When Al2Cu2Si3P7 (No. 5) is calculated with r²SCAN, the net magnetization is 0.00 μ_B/atom.
We ran HSE on Cu2BeSnS4 (I-42m) and found that its theoretical energy band gap is 1.16 eV.
When SnInF3 (No. 14) is calculated with r2SCAN with independent particles and HSE06's gap, where absorption reaches 1 per μm (remark: by direct transitions alone, 0.27 eV above the indirect gap), the absorption onset (α = 1 μm⁻¹) is 2.85 eV.
When Al2Be2Mn (No. 2) is calculated with r²SCAN, the largest local moment is 2.67 Bohr magnetons, the net magnetization is 0.00 T, the absolute spin polarisation at the Fermi level is 0.0 % and the energy advantage of parallel spin alignment over the best alternative arrangement is -93 meV per magnetic atom.
We ran r²SCAN on Al2Zn2Ba (No. 139) and found that its cell volume per atom is 22.2 Å^3/atom.
When Ti2CP (No. 194) is calculated with phonons alone in r2SCAN, at 300 K, the r2SCAN electron mean free path at 300 K is 3.9 nm.
We ran Boltzmann equation in PET-MAD, on a structure that the potential relaxed and DFT didn't on indium(III) selenide (No. 36) (temperature: 300) and found that its MLIP-BTE fraction of phonon thermal conductivity arising from intermode tunneling at 300 K is 3 %, its relative contribution of four-phonon processes to the scattering of heat-carrying modes at 300 K, from the Boltzmann transport equation with a machine-learned potential is 15 % and its phonon mean free path at which the normalized cumulative κL reaches 0.5 (BTE with an MLFF, T = 300 K) is 47.0 nm.
When PdSeBr (P42/mmc) is calculated with r2SCAN+rVV10, the net magnetization is 0.00 μ_B/atom.